| Crystal | Symmetry | System | Functional | Remark | Highest phonon wavenumber at q = 0 (without LO–TO splitting) [cm-1] |
|---|---|---|---|---|---|
| Cu$_2$Sr | P6/mmm, hexagonal | - | SevenNet-0 (machine-learned potential) | without LO-TO splitting | 170 |
| CuCd$_2$Pt$_3$ | P$\bar{3}$m1, trigonal | lattice fixed to that of Pt$_3$Ag$_2$Cu | HSE06 | without LO-TO splitting | 228 |
| Sn$_2$Au | R$\bar{3}$m, rhombohedral | [11$\bar{2}$0]–[0001] shear strain: +0.75% | PET-OMat-S (machine-learned potential) | doubtful: this method may have relaxed the cell to another structure than the given one; without LO-TO splitting | 95 |
| AuRh$_2$Ge | P4/mmm, tetragonal | lattice fixed to that of Rh$_2$CuGe | HSE06 | without LO-TO splitting | 311 |